First-principles data

| formula | symmetry | system | method | result |
|---|---|---|---|---|
| orthorhombic In3 Pb1 Ru2 | Pmna | - | DFT (r2SCAN) | density ρ 9.635 g/cm^3; average nearest-neighbor distance ⟨d_NN⟩ 2.763 Å; a-axis lattice constant 6.180 Å; b-axis lattice constant 6.485 Å; unit-cell parameter c 6.483 Å |
| tetragonal Ga2 Ge1 O1 | I-42d | - | DFT (r2SCAN) | density ρ 5.560 g/cm^3; average nearest-neighbor distance ⟨d_NN⟩ 2.160 Å; a-axis lattice constant 5.067 Å; unit-cell parameter c 10.61 Å; mean distance d_avg of the 2 nearest atoms from the Ga site 2.079 Å |
| trigonal Ba1 Cd1 Cu2 P2 | P-3m1 | - | DFT (r2SCAN) | density ρ 6.243 g/cm^3; average nearest-neighbor distance ⟨d_NN⟩ 2.596 Å; a-axis lattice constant 4.096 Å |
| rhombohedral Ga4 Se8 Sn1 | R3m | - | DFT (r2SCAN) | density ρ 5.532 g/cm^3; average nearest-neighbor distance ⟨d_NN⟩ 2.502 Å; a-axis lattice constant 7.560 Å; unit-cell parameter c 18.73 Å; average distance from the Ga site to its first coordination shell 2.599 Å |
| MgZrNi2 | P4/mmm | P4/mmm order with 33% unlike pairs | DFT (r2SCAN) | density ρ 6.255 g/cm^3; average nearest-neighbor distance ⟨d_NN⟩ 2.698 Å |
| cubic Ca1 Mg1 O6 Ta1 Y1 | F-43m | - | hybrid DFT (HSE06) | density ρ 5.985 g/cm^3; average nearest-neighbor distance ⟨d_NN⟩ 2.111 Å; a-axis lattice constant 7.816 Å; mean distance d_avg of the 12 nearest atoms from the Ca site 2.763 Å |
| WPt4SSe9 | P3m1 | - | r²SCAN+rVV10 | density ρ 8.780 g/cm^3; average nearest-neighbor distance ⟨d_NN⟩ 2.504 Å; a-axis lattice constant 3.650 Å; unit-cell parameter c 27.98 Å; mean distance d_avg of the 6 nearest atoms from the W site 2.542 Å |
| tetragonal Fe1 K1 P1 | P4/nmm | at 1.5 GPa | DFT (r2SCAN) | density ρ 3.043 g/cm^3; average nearest-neighbor distance ⟨d_NN⟩ 2.524 Å; mean distance d_avg of the 18 nearest atoms from the K site 3.878 Å |